compound; symmetry; system; theory; remark; top optical phonon [cm⁻¹]
AsSeBr; P3m1, No. 156; -; PET-OMat-S+D3(BJ) (machine-learned potential); without LO-TO splitting; 264
In2Ga3P4Sb; R3m, No. 160; -; DFT-PBEsol; without LO-TO splitting; 360
ZrPt2S3Se3; P3m1; -; r2SCAN+D3(BJ); without LO-TO splitting; 330
CaLaAsTe; R3m, No. 160; -; DFT (r2SCAN); without LO-TO splitting; 203
hcp Ni; P63/mmc, No. 194; -; DFT-PBEsol; without LO-TO splitting; 307
CaY2InC; P4/mmm, No. 123; -; DFT-PBEsol; without LO-TO splitting; 341
CuNbO3; C2/m, No. 12; -; r2SCAN+D3(BJ)-ATM; without LO-TO splitting; 883
SrGeF6; R-3m, No. 166; -; DFT-PBEsol; without LO-TO splitting; 633
Rb4SSe; P4/mmm, No. 123; +0.5% isotropic strain within the (001) plane; PET-MAD-S 1.6+D3(BJ) (machine-learned potential); without LO-TO splitting; 164
Ca2ZnCd3Ga2Al2; C2, No. 5; +2.25% [001]/[010] shear strain; DFT-PBEsol; without LO-TO splitting; 266
BaPdZn2Sn; Imm2; at 2 GPa; PET-MAD-S 1.6 (machine-learned potential); without LO-TO splitting; 183
In4AlGaN6; Pm, No. 6; under uniaxial strain of +1% in the [100] direction; DFT-PBEsol; without LO-TO splitting; 665